{"compound": "orthorhombic Mn4TiTaB2", "space_group": "Amm2", "system": "+1.6% [100] uniaxial strain", "method": "CHGNet 0.3.0 (machine-learned potential)", "remark": "doubtful: it relaxed to a cell whose proportions differ from the given one's by over 8%", "volume [Å³ per atom]": 10.8}
{"compound": "Ag2CaGe", "space_group": "Fm-3m", "method": "RPA@r2SCAN", "formation energy [eV per atom]": -0.15}
{"compound": "trigonal K6OSe2", "space_group": "P-3m1", "method": "MACE-MPA-0 (machine-learned potential)", "elastic constant C44 [GPa]": 13.11, "Poisson's ratio (Hill average)": 0.237, "longitudinal speed of sound in a polycrystal [km/s]": 3.696, "transverse speed of sound in a polycrystal [km/s]": 2.169, "elastic Debye temperature [K]": 231.8}
{"compound": "Ca2Zr3O8", "space_group": "C2/m", "method": "r2SCAN meta-GGA", "formation energy [eV per atom]": -3.62}
{"compound": "rhombohedral AgPdPt2Mg4", "space_group": "R-3m", "method": "HISS", "density of states within about 0.2 eV of the Fermi level [states/eV per atom]": 0.261}
{"compound": "monoclinic GaCuBeSe3", "space_group": "Cc", "method": "HSE06 hybrid DFT", "lattice constant a [Å]": 6.682, "lattice constant b [Å]": 11.58, "lattice constant c [Å]": 6.679, "density [g/cm³]": 5.168, "mean distance to the nearest neighbour [Å]": 2.283, "β of the conventional cell [°]": 109.4}
{"compound": "monoclinic SnGeS2Se2", "space_group": "Cm", "system": "+2% biaxial strain parallel to (100)", "method": "rev-vdW-DF2", "energy relative to the unstrained cell [meV/atom]": 7.099, "mean in-plane stress, positive in tension [GPa]": 2.432}
{"compound": "rhombohedral Al7PAs4Sb2", "space_group": "R3m", "method": "r2SCAN meta-GGA", "density [g/cm³]": 3.723, "mean distance to the nearest neighbour [Å]": 2.477, "lattice constant a [Å]": 4.093, "lattice constant c [Å]": 70.37, "mean distance from the Al site to its 4 nearest neighbours [Å]": 2.511}
{"compound": "monoclinic Sn5S2SeTe2", "space_group": "C2/m", "method": "PET-OMat-S (machine-learned potential)", "remark": "without LO-TO splitting", "highest zone-center phonon [cm⁻¹]": 163}
{"compound": "rhombohedral Ga2Cr5C3", "space_group": "R-3m", "method": "r2SCAN meta-GGA", "volume [Å³ per atom]": 10.5}
{"compound": "MoSnS4", "system": "sheet, ε_biax = +0.8% in plane", "method": "DFT-LDA", "ionization energy [eV]": 6.19}
{"compound": "PbSiGe2", "space_group": "Pmm2", "system": "-0.75% biaxial strain in the (001) plane", "method": "HSE06 hybrid DFT", "energy relative to the unstrained cell [meV/atom]": 1.016, "mean in-plane stress, positive in tension [GPa]": -0.834}